{"formula": "CaZrGe2O7", "sg": "C2", "xc": "DFT-r2SCAN", "C44 [GPa]": 22.0, "C55 [GPa]": 75.3, "C66 [GPa]": 50.5, "C15 [GPa]": -8.0, "C25 [GPa]": 37.5, "C35 [GPa]": 22.0}
{"formula": "C2H4AgN5O5", "sg": "Cc, No. 9", "xc": "r2SCAN+rVV10 and r2SCAN", "C44 [GPa]": 6.9, "C55 [GPa]": 11.3, "C66 [GPa]": 7.2, "C15 [GPa]": -6.1, "C25 [GPa]": -0.7, "C35 [GPa]": -0.6}
{"formula": "SrGeSe2", "sg": "Pmc21, No. 26", "xc": "r2SCAN+rVV10 and r2SCAN", "C44 [GPa]": 20.9, "C55 [GPa]": 29.4, "C66 [GPa]": 43.1}
{"formula": "AgCdInS3", "sg": "Cm, No. 8", "xc": "r2SCAN+rVV10 and r2SCAN", "C46 [GPa]": -5.6}
{"formula": "PbAl2O4", "sg": "Ama2", "xc": "DFT-r2SCAN", "C11 [GPa]": 143, "C12 [GPa]": 48.7, "C13 [GPa]": 39.0, "C22 [GPa]": 129, "C23 [GPa]": 39.7, "C33 [GPa]": 142}
{"formula": "Cs2Al2Si3O10", "sg": "Fdd2, No. 43", "xc": "DFT-r2SCAN", "C44 [GPa]": 20.7, "C55 [GPa]": 18.2, "C66 [GPa]": 41.4}
{"formula": "Mg3ZnO4", "sg": "Cm, No. 8", "xc": "DFT-r2SCAN", "C11 [GPa]": 177, "C12 [GPa]": 102, "C13 [GPa]": 89.7, "C22 [GPa]": 206, "C23 [GPa]": 108, "C33 [GPa]": 202}
{"formula": "BaMg3GeN4", "sg": "Cm", "xc": "DFT-r2SCAN", "C11 [GPa]": 196, "C12 [GPa]": 75.9, "C13 [GPa]": 67.1, "C22 [GPa]": 222, "C23 [GPa]": 65.8, "C33 [GPa]": 190}
{"formula": "FeZr2S4", "sg": "Cm, No. 8", "xc": "r2SCAN and PBEsol+U", "C44 [GPa]": 37.5, "C55 [GPa]": 36.9, "C66 [GPa]": 36.1, "C15 [GPa]": 8.4, "C25 [GPa]": -9.1, "C35 [GPa]": -19.1}
{"formula": "KCa4(BO3)3", "sg": "Ama2, No. 40", "xc": "DFT-r2SCAN", "C44 [GPa]": 55.6, "C55 [GPa]": 47.3, "C66 [GPa]": 48.9}
{"formula": "Bi2TeS2", "sg": "R3m, No. 160", "xc": "r2SCAN+rVV10 and r2SCAN", "C11 [GPa]": 88.8, "C12 [GPa]": 24.7, "C13 [GPa]": 19.4, "C33 [GPa]": 35.9, "C44 [GPa]": 16.7, "C14 [GPa]": -8.5}
{"formula": "HfZrO4", "sg": "P21, No. 4", "xc": "DFT-r2SCAN", "C46 [GPa]": -1.6}